Calculated properties

compound & space group & case & functional & remark & result \\
\hline
Hg2SiO4 & Fddd & two-dimensional (2D) nanosheet, N = 2 layers & LDA & - & electron affinity 4.54 eV \\
In2GaAlAs4 & R3m & germanium-on-indium substitution (site 2 of 2), 25% Ge substitution & r²SCAN & - & computed ε(lowest unoccupied) − ε(highest occupied) 0.000 eV \\
LiMnVO4 & Cmcm & nitrogen-on-oxygen substitution (4-fold site), 6.25% N substitution & PBE+U & not the ground state & cell spin magnetic moment 19 μB; maximum local spin moment 4.585 μB \\
SnGeS2Se2 & Pm & sheet, 2 layers & MACE-MPA-0+D3(BJ) (machine-learned potential) & - & cleavage energy 0.41 J/m² \\
ordered TiSi0.75Ge0.25 & P2/m & aluminum-on-silicon substitution (site 2 of 3), (001) biaxial strain ε_∥ = -1% (ordered-cell indexing), 16.7% Al & GGA-PBE & - & unit-cell edge length a 4.328 Å; b 3.616 Å; lattice constant c 7.737 Å; mean distance between the dopant and its 12 nearest neighbours 2.791 Å; change in cell volume per atom 1.089 % \\
Mo3CrN4 & P-6m2 & oxygen-on-nitrogen substitution (next to 6 Mo), 1 of 16 replaced & GGA-PBE & doubtful & unit-cell edge length a 2.818 Å; lattice constant c 11.23 Å; mean distance between the dopant and its 6 nearest neighbours 2.225 Å; change in cell volume per atom 0.488 % \\
ordered Ge0.75Si0.25 & P3m1 & arsenic-on-silicon substitution (site 2 of 2), 1 of 8 replaced & LDA & doubtful: it includes the strain energy of another functional's geometry & substitutional energy 0.33 eV \\
ordered CdSe0.4Te0.6 (010) surface & Cm & 4.6 Å thick & LDA & doubtful: it includes the strain energy of another functional's geometry & surface energy per unit area 0.30 J/m² \\